Q: What does PBEsol give for Rh2Y5O12 (space group C2/m, #12) (at a pressure of 16 GPa) (remark: doubtful: the smearing may have much effect on the result)?
A: The total magnetic moment per atom is 0.11 Bohr magnetons per atom.

Q: What does optPBE-vdW give for CuSr2N2O8 (space group C2/m, #12)?
A: The total magnetic moment per atom is 0.08 Bohr magnetons per atom.

Task: estimate the HSE06 result for PtNi3Mn (space group I4mm, #107) (at the lattice parameters of MnNi3Co).
Answer: total magnetic moment per atom 1.31 Bohr magnetons per atom

As measured, unstrained GaMnCo2 (cubic Heusler, Fm-3m) has a saturation moment per atom of 1.01 μB.
Q: What does r2SCAN give for full-Heusler GaMnCo2 (uniaxial strain ε = -2.4% along [110])?
A: The total magnetic moment per atom is 1.07 Bohr magnetons per atom.